{"formula": "Bi2Te3(0001) covered by K2Se3(110)", "xc": "r²SCAN+rVV10", "work of separation W_sep [J/m2]": 0.22, "closest atomic contact across the interface [Å]": 3.43, "dipole potential step across the interface [eV]": -0.46}
{"formula": "TaRu–c-BN(001) interface", "xc": "r2SCAN", "interfacial energy γ [J/m2]": 3.47}
{"formula": "NiSi(001) on CaIn2P2(0001)", "xc": "r²SCAN+rVV10 with HSE06 band edges", "remark": "this method failed a lab check: a barrier's change between two metals on one substrate", "electron barrier height [eV]": 1.14, "hole barrier height [eV]": 0.00}
{"formula": "PbTiO3/CaZrO3 heterostructure grown on CaZrO3(001)", "xc": "a dielectric-dependent hybrid with spin–orbit coupling", "valence band step from the second layer to the first layer [eV]": 1.537, "theoretical band gap of the first layer [eV]": 2.338, "theoretical band gap of the second layer [eV]": 6.155}
{"formula": "Ru2Si–Si(111) interface, with S segregated at the interface", "xc": "r²SCAN with HSE06 band edges", "remark": "this method failed its lab check", "electron barrier height [eV]": 0.47, "hole barrier height [eV]": 0.65}
{"formula": "Ge(100) covered by epitaxial SrHfO3, with 4 added O atoms", "xc": "r²SCAN+rVV10", "remark": "an idealized interface; not checked against measurements", "inverse interfacial capacitance density including ionic relaxation [m²/F]": 8.4, "added EOT (electronic + ionic response) [Å]": 2.9}
{"formula": "Pt in place of Ni at the interface of NiSi2(001) on Si(001)", "case": "1.69×10¹⁴ per cm²", "xc": "HSE06", "remark": "this method puts another site lower; an idealized interface; the same calculation in r2SCAN failed its lab check", "energy of segregation to the interface from within NiSi2 [eV]": -0.02, "change in the conduction-band Schottky barrier with dopant segregation (doped − undoped) [eV]": -0.05}
{"formula": "Zr2Si–InGaP2(001) interface", "xc": "r2SCAN", "interfacial energy γ [J/m2]": -0.17}
{"formula": "GaS monolayer/ZrSiS interface", "xc": "r²SCAN+rVV10", "ideal work of separation (unrelaxed) [J/m2]": 0.251, "equilibrium interlayer distance deq [Å]": 3.355, "WF of the contact [eV]": 4.820, "vacuum level shift on adding the 2D layer [eV]": -0.018}
{"formula": "LaIr5 on ZnTe(110)", "xc": "r2SCAN", "interfacial energy γ [J/m2]": -0.34}
{"formula": "Pm-3m PdCu3(100) on Pm-3m TlCl(100)", "xc": "r²SCAN+rVV10", "closest atomic contact across the interface [Å]": 2.71, "dipole potential step across the interface [eV]": 1.18}
{"formula": "amorphous Hf0.9Sr0.1O1.9 on monolayer MoS2", "xc": "r²SCAN with hybrid band edges", "remark": "a learned potential made the glass; this method failed its lab check", "conduction band step from the semiconductor to the insulator [eV]": 2.773, "valence band step from the insulator to the semiconductor [eV]": 1.268}